Calculated properties

Formula  Case  Functional  Remark  Electric quadrupole coupling constant C_Q of the O-17 nucleus [MHz]
amorphous InGaZnO4 with a low mass density of 4.75 g cm⁻³  O atom (bonded to 1 In, 1 Ga and 1 Zn at 1.86 to 2.08 Å), defect-free, melt-quenched sample 8  HSE06 on r2SCAN geometries  such values missed their lab check; a learned potential made the glass  6.32